- SnO2 (P42/mnm) with Ta on 4.17% of the Sn sites (1.1×10²¹ cm⁻³), periodic array of neutral dopants, at the undoped r2SCAN lattice, no spin-orbit coupling: HSE06 on r2SCAN geometries (remark: not checked against measurements) number of free electrons per dopant 1, calculated band gap of the undoped host 2.828 eV
- the gas-phase dissociative electron attachment e⁻ + InMe2(OtBu) → InMe(OtBu)⁻ + CH3: ωB97M-V//ωB97X-D3(BJ) (remark: not checked against measurements) thermochemical threshold energy at 0 K 0.90 eV
- asymmetric 40.5° grain boundary (5 -14 3)/(-5 -13 6) (Σ23) in bcc Mo: PBEsol (remark: not checked against measurements) grain boundary energy 2.05 J/m²
- GaInO$_{4}$Zn (R3m, rhombohedral), iron on the indium site, ordered model, neutral, 5 unpaired electrons, 1e20 defects/cm³, averaged over directions: HSE06 (partly with r2SCAN force constants) + T-matrix and Boltzmann transport (remark: the same calculation in r2SCAN missed its lab check; leaves out scattering by the defect's spin or reorientation; the real, disordered material conducts heat much less well; probably a little high, from the phonon mesh) reduction of the lattice thermal conductivity at 300 K 5.1 %, added thermal resistivity at 300 K 2.1 m K/kW